Ba1 Hg1 Sn1 Te4 (P4/nbm) by r²SCAN+rVV10 → formation energy per atom -0.74 eV atom⁻¹